DFT results

r2SCAN meta-GGA gives a Ga atom (bonded to 4 O; 3.91 Å from the defect) (the lower in shift of 2 such) at an O vacancy (charge 0; the missing O was bonded to 2 Ga and 1 Zn; nearest metals Ga at 1.6 Å, Ga at 1.6 Å, Zn at 2.0 Å, Zn at 3.8 Å and In at 3.8 Å) in amorphous form of InGaZnO₄ (remark: not checked against measurements; a learned potential made the glass; with the core hole its sign may differ) an initial-state Ga 1s binding-energy shift (relative to its element's mean in the defect-free film) of 0.00 eV and an initial-state Ga 1s binding-energy shift (relative to the same atom without the defect) of 0.02 eV.